Computed values

rev-vdW-DF2 gives Co_6/1T-HfS2 (monolayer) (no reaction with the surface) (remark: the same calculation in r2SCAN+rVV10 missed its lab check; a larger cell may hold a lower, longer shape; rests on an intact structure that is metastable against reacting with the surface; the flat form isn't level) an energy of the heaped or upright form less the flat-lying form of 0.09 eV.
scalar-relativistic MP2 predicts that a pair of neutral Sr and La atoms in vacuum (lowest-energy state found, zero impact parameter, as a function of c.m. collision energy) (remark: not checked against measurements) has a distance of closest approach (at 10 eV) of 1.933 Å, a distance of closest approach (at 30 eV) of 1.617 Å, a distance of closest approach (at 100 eV) of 1.274 Å, a distance of closest approach (at 300 eV) of 0.974 Å and a distance of closest approach (at 1000 eV) of 0.704 Å.
rev-vdW-DF2 gives surface-bound CH3CH2CH on silicon-terminated TaSi2(10-12) a shortest bond from adsorbate C to surface Si of 1.91 Å, a shortest bond from adsorbate C to surface Ta of 2.54 Å, a shortest bond from adsorbate H to surface Ta of 2.10 Å, a longest C-H bond length within the adsorbate of 1.15 Å and a longest C-C bond length within the adsorbate of 1.55 Å.
rev-vdW-DF2 gives cluster of 3 Au atoms on Si(111) terminated by a single H on each top Si atom (energetically lowest form found, including reactive binding to the surface) (remark: the same calculation in r2SCAN+rVV10 missed its lab check; it reacts with the surface, and a lower structure may well be missing) a binding energy per atom against isolated adatoms (positive if bound) of 1.37 eV, an energy per atom relative to the bulk metal of 1.05 eV and a binding energy per atom against free atoms (positive if bound) of 2.32 eV.
HSE06-D3(BJ)//r2SCAN+rVV10 gives the reaction O-H* + Ru(PhEt)(Et-chd) → O-Ru(PhEt)(Et-chd·H)* (Ru(PhEt)(Et-chd) = (1-ethyl-1,4-cyclohexadiene)(ethylbenzene)ruthenium) at a full inhibitor layer of (dimethylamino)trimethylsilane (bound by SiMe3(NMe2) + H* → SiC3H9* + C2H7N; 0.7 per nm²) on amorphous SiO2 with a methylated surface, used as a model of SiOCH, having 2.8 Si-CH3 and 1.4 OH per square nanometer (1.45 nm² supercell) (remark: not checked against measurements; one patch of a glass that a learned potential made; the slab may have a lower form) a reaction energy (from the separated reactants to the adsorbed products) of -0.05 eV.
r2SCAN+rVV10//rev-vdW-DF2 predicts that MoCp(NO) adsorbed on Mo(321) (remark: the same calculation in rev-vdW-DF2 missed its lab check; some starts fell apart, so it may be short-lived) has a formation energy (against Mo(s), CH4(g), NH3(g), H2O(g) and H2(g)) of 4.87 eV.
r2SCAN-D4/SMD//B3LYP-D4 gives the aqueous cleavage of the Si-N bond of SiF-NH at a corner of the cage Si4(NH)6, whose other corners bear H (a cluster model of silicon nitride) by OH⁻ (3 further explicit waters, etchant at 1 mol/L, associative path) (remark: this method missed its lab check; the change with temperature is unreliable; ωB97M-V's Si-N barriers are far below those from measured etch rates) a log10 of the Eyring rate per bond in s⁻¹ (80 °C, 1 mol/L of etchant) of 4.0.
B2GP-PLYP-D3(BJ)//ωB97X-D3(BJ) gives the loss of Cl⁻ from CF2Cl on gas-phase electron attachment to leave neutral CF2 (remark: not checked against measurements) a thermochemical threshold energy at 0 K of -1.41 eV.
B3LYP-D4/C-PCM with no outer waters predicts that the aqueous [Ni(C3H4N2)(OH)(H2O)4]⁺ ion (octahedral, triplet, ligand bound by 1 ring N, protonated at ring N; ligand, in any protonation state: pyrazole) has a bond length from Ni to the ligand's ring N of 2.057 Å, a bond length from Ni to hydroxide of 2.008 Å, a shortest bond length from Ni to water of 2.135 Å and a longest bond length from Ni to water of 2.142 Å.
PBE0-D3(BJ) gives the gas-phase reaction RuCp(allyl)(CO) + NH3 → Ru(allyl)(NH2)(CO) + CpH (remark: not checked against measurements) a reaction enthalpy at 298 K of 216.0 kJ/mol and a reaction entropy at 298 K and 1 bar of 40 J/(mol K).
r²SCAN gives an O atom (bonded to 3 In and 2 Zn at 2.08 to 2.43 Å) in a-InGaZnO4 (cooling rate 270 K/ps) (pristine structure from quench run 7) (remark: such values missed their lab check; a learned potential made the glass) a quadrupole coupling C_Q of ¹⁷O of 1.75 MHz and a field-gradient asymmetry η of 0.49.
RPBE ΔSCF on r2SCAN+rVV10 geometries gives a surface Ru atom (bonded to 6 Al and 4 Ru, and to 2 Cl of the adsorbate; 0.2 Å above the adsorbate-free surface's top heavy atom) beside reacted MoCl5 (split into Cl4Mo (on Al and Ru) and Cl (on Al and Ru)) on clean RuAl(110) surface (adsorbed at a surface density of 1.00 × 10¹⁴ per cm²) (remark: its lab check passed, but had no case like this; other products may be lower) a core-level Ru 3d5/2 binding-energy shift (relative to the substrate's own line) of 0.10 eV.
r2SCAN ΔSCF on r2SCAN+rVV10 geometries gives a surface Ir atom (bonded to H and 9 Ir; level with the adsorbate-free surface's top heavy atom; one of 4 alike) beside reacted SiH3(NEt2) (split into C4H10NSi (on Ir) and 3 × H (on Ir)) on clean Ir(111) (adsorbed at a surface density of 0.98 × 10¹⁴ per cm²) (remark: its lab check passed, but had no case like this; other products may be lower) a core-level Ir 4f7/2 binding energy (from the Fermi level, calibrated to one measured line) of 60.36 eV, a core-level Ir 4f7/2 binding-energy shift (relative to the substrate's own line) of -0.45 eV, an initial-state part of the Ir 4f7/2 shift (relative to the substrate's own line) of -0.46 eV and a final-state (screening) part of the Ir 4f7/2 shift (relative to the substrate's own line) of 0.01 eV.
G₀W₀@r2SCAN + r2SCAN relaxation energies gives an interstitial Mo atom (Mo(i)) in corundum (aluminum(III) oxide) (remark: a lower state may be missing; less sure for a partly filled d or f shell; an unsure finite-size correction; the carriers may be the host's own; a charge may not be stable; the host's gap may be too narrow; the guest may have taken a host atom's site; not converged with the cell's size; not checked against measurements) a transition level above valence band (+6/+5) of 1.35 eV.
RPBE gives the B-decorated (11-24)[1-100] symmetric tilt grain boundary in hcp Ru (1.55 solutes per nm² of boundary) (remark: the same calculation in r2SCAN missed its lab check) a segregation energy from its most stable site in bulk Ru (negative if bound) (most stable site) of -2.11 eV.
transition-state theory on optB88-vdW//r2SCAN+rVV10 predicts that the reaction HfCl4 → HfCl3* + Cl* at a full inhibitor layer of hexafluoroacetylacetone (enol) (bound by Hhfac → C5HO2F6* + ½ H2; 2.7 per nm²), less one molecule per cell, on clean Cu(111) (10 Pa gas pressure, 1.48 nm² cell) (remark: not checked against measurements; the inhibitors move aside, over an unknown barrier; with estimated vibrations) has a Arrhenius activation energy of the reaction from the adsorbed state (250 °C) of 0.30 eV, a log10 of the rate constant of the reaction from the adsorbed state in s⁻¹ (250 °C) of 10.2, a log10 of the reverse rate constant in s⁻¹ (250 °C) of 11.3 and a log10 of the forward rate per site in s⁻¹, ignoring the reverse reaction (250 °C) of 4.1.
B2GP-PLYP-D3(BJ)//ωB97X-D3(BJ) gives the loss of I⁻ from MgI(OH) on gas-phase electron attachment to leave neutral Mg(OH) (remark: not checked against measurements) a thermochemical threshold energy at 0 K of 0.51 eV.
LAK on r2SCAN geometries gives an In atom (neighbours O at 2.04, 2.06, 2.12 and 2.21 Å; H at 1.89 Å; nearest metal Zn at 3.01 Å; 1.89 Å from the defect) at interstitial H (charge 0; as H on metal; nearest metals Zn at 1.7 Å, In at 1.9 Å, In at 3.4 Å, In at 3.5 Å and Zn at 3.6 Å) in amorphous In-Ga-Zn oxide (In:Ga:Zn = 3:1:1) (remark: a learned potential made the glass; the structure isn't a minimum in HSE06; the isotropic part lacks core polarization; this form is never the stable one in HSE06) an isotropic ¹¹⁵In hyperfine coupling of -29.0 MHz, a principal ¹¹⁵In hyperfine value (smallest in size) of 9.0 MHz, a principal ¹¹⁵In hyperfine value (middle in size) of -44.0 MHz and a principal ¹¹⁵In hyperfine value (largest in size) of -53.0 MHz.
optB88-vdW on rev-vdW-DF2 geometries predicts that an ordered monolayer of the thiol C10H5F17S (R-SH → RS* + ½ H2, R = 1H,1H,2H,2H-perfluorodecyl) on clean Au(111) (coverage 2.29 molecules nm⁻², 1 per surface cell) (remark: not checked against measurements; noisy by about 0.05 eV; without the herringbone reconstruction) has a work function of the uncoated surface of 5.50 eV.
HISS predicts that a Co-for-Hf substitution (Co(Hf)) in baddeleyite-type hafnium(IV) oxide (μ_tot(q = +1) = 2 μB, μ_tot(q = 0) = 3 μB, q = 0 in a metastable atomic configuration) (remark: the same atoms are lower as another defect; the spin is unsure; a lower electronic state was found; such values missed their lab check) has a relaxation energy (charge +1, from the geometry of charge 0) of 1.13 eV, a Huang Rhys factor (charge +1, from the geometry of charge 0) of 23, an effective phonon energy (charge +1, along the +1/0 configuration coordinate) of 43 meV, a relaxation energy (charge 0, from the geometry of charge +1) of 1.31 eV, a Huang Rhys factor (charge 0, from the geometry of charge +1) of 29 and an effective phonon energy (charge 0, along the +1/0 configuration coordinate) of 40 meV.
r2SCAN with HSE06 band edges gives interstitial N in zinc-blende CdS in F-43m (remark: a lower state may be missing) a transition level above valence band (+1/0) of 1.45 eV and a transition level below conduction band (+1/0) of 0.66 eV.
r2SCAN+rVV10 predicts that the band of the antisymmetric N-H stretch of weakly hydrogen-bonded NH2 bonded to Al and Hf (one mode per cell) at the reacting site after the step N-H* + Hf(NEtMe)4 → N-Hf(NEtMe)3* + HNEtMe on AlN(10-10) with NH2 and H coadsorbed one per site on all first-layer Al and N atoms respectively (cell area 0.9 nm²) (remark: noisy force constants; the product may have lower forms) has a harmonic wavenumber of 3432 cm-1 and a harmonic wavenumber with D in place of H of 2520 cm-1.
ωB97M(2)//PBE0-D3(BJ) gives the gas-phase reaction Cr(tfac)3 → Cr(tfac)2 + tfac (tfac: trifluoroacetylacetonato) (remark: not checked against measurements) a bond dissociation enthalpy at 298 K of 340.2 kJ/mol.
HSE06 on r2SCAN+rVV10 geometries gives a free-standing (011) film of 6 cation layers cut from polar orthorhombic (Pca21) ZrO2 (polar axis c, with 3 H2O taken up on each face and 1 × (H⁺ taken off on the positive face and H⁺ added on the negative face) per 38 Å² cell) (remark: not checked against measurements; sensitive to the arrangement of H; the k-mesh can miss a band edge) an electron affinity (from the bulk band edge, polarization's positive face) of 1.75 eV and an electron affinity (from the bulk band edge, polarization's negative face) of 1.38 eV.
RPBE gives Rh self-diffusion along the coincidence interface of Rh(111) with bcc Ta(110) (6:5 coincidence cell, rotation angle 19.5°, Ta strained by -0.4% and -2.4%) (remark: the same calculation in r2SCAN missed its lab check; an idealized interface; metastable, as the host can rebuild around the defect) a formation energy of the Rh vacancy of 1.46 eV.
RPBE//rev-vdW-DF2 predicts that the reaction Ni(CH3CH(CH3)NC(CH3)NC(CH3)CH3)(iPr-amd)* → Ni(iPr-amd)* + CH3CH(CH3)NC(CH3)NC(CH3)CH3* on Ni-terminated δ-Ni2Si(100) (axes b < a < c) (iPr-amd: N,N'-diisopropylacetamidinate) (remark: this method puts whole depositions too far uphill) has a reaction energy (each species adsorbed separately) of -1.27 eV.
r2SCAN+rVV10 predicts that adsorbed H2O2 on an unsupported WSe2 monolayer (adsorbed without dissociation, 0.66/nm²) (remark: not checked against measurements) has an adsorption energy (negative if bound) of -0.23 eV.
HSE predicts that F on Sb's site in zinc-blende InSb in F-43m (with the pure elements as reservoirs) (remark: an unsure finite-size correction; not checked against measurements) has a formation energy with Fermi level in mid gap of -1.36 eV, a most stable charge with Fermi level in mid gap of 2 e, a formation energy with Fermi level at valence band top (charge +2) of -1.72 eV and a formation energy with Fermi level at valence band top (charge 0) of -1.28 eV.
ωB97M-V//PBE0-D3(BJ) gives the gas-phase reaction CH2CCHC(CH2)OH → CH2CCHCCH + H2O (remark: this method missed its lab check on main-group barriers) an activation enthalpy at 298 K (one step) of 294.0 kJ/mol.
r2SCAN+rVV10 gives polar orthorhombic (Pca21) Hf0.5Zr0.5O2 with Gd on 6.25% of the cation sites and compensating vacancies on 1.56% of the O sites ((111) film at 0% biaxial strain, one quasi-random Hf15Zr15Gd2O63 cell) an effective coordination number of O of 3.4 and a mean bond length of O of 2.141 Å.
transition-state theory on ωB97M-V//r2SCAN+rVV10 predicts that MoO2Cl2 adsorbed on a full inhibitor layer of benzenethiol (bound by PhSH + NH2* → C6H5S* + NH3; 3.4 per nm²) on amorphous Si3N4 with 4.3 NH2 and 4.3 NH per nm² (1.16 nm² cell) (remark: not checked against measurements; one patch of a glass that a learned potential made; the slab has a lower form; with estimated vibrations) has a Arrhenius activation energy of molecular desorption (400 °C) of 0.66 eV, a log10 of the rate constant of molecular desorption in s⁻¹ (250 °C) of 11.2 and a log10 of the rate constant of molecular desorption in s⁻¹ (400 °C) of 12.6.
LDA on r2SCAN+rVV10 geometries gives a free-standing (001) film of 6 cation layers cut from polar orthorhombic (Pca21) Hf0.5Zr0.5O2 (polar axis c, Hf and Zr in alternate planes, 1×2 cell, with 1 × (O²⁻ added on the positive face and O²⁻ taken off on the negative face) per 53 Å² cell) (remark: not checked against measurements; it may have no barrier to the lower form; only metastable) a surface energy (mean of both faces) of 2.13 J/m², an energy relative to the bulk monoclinic (P21/c) phase of 629.3 meV per cation and a vacuum level at the polarization's positive face minus that at its negative face of -0.60 eV.